Simulation summary

## reaction Sc(cyclo[CCHCHCHCH])* → Sc* + cyclo[CCHCHCHCH]* on Al/Sc-terminated Al3Sc(111) precovered with 10.3 N per nm², slab area 1.16 × 10⁻¹⁴ cm² per cell
rev-vdW-DF2 results
remark: the barrier may be far too high, as the path may not begin at the reactant's lowest pose; the saddle has no imaginary mode on a rigid slab; the surface itself rearranges; the layer rearranges into a higher form than its reference, and a lower one may exist; may include a further rebuilding of the surface
Sc-C bond length in the transition state (breaking bond): 2.63 angstrom
ZPE difference between transition state and initial state: -0.05 eV